hexagonal antiperovskite Ba3SbN, temperature: 300 by r2SCAN+rVV10 -> LTC in the direction of easiest heat flow at 300 K from the phonon Boltzmann equation at the r2SCAN level 2.63 W/m-K, r2SCAN-BTE orientationally averaged lattice thermal conductivity at 300 K in the isotopically pure limit 1.46 W/m-K, relative weight of four-phonon processes in the scattering of heat-conducting phonons at 300 K (r2SCAN Boltzmann transport) 13.6 %, cutoff MFP giving half of the total lattice thermal conductivity at 300 K by the BTE with the r2SCAN meta-GGA 6.6 nm, κ_L along a at 300 K (BTE, r2SCAN) 0.87 W/m-K, phonon thermal conductivity along b at 300 K from r²SCAN Boltzmann transport calculations 0.87 W/m-K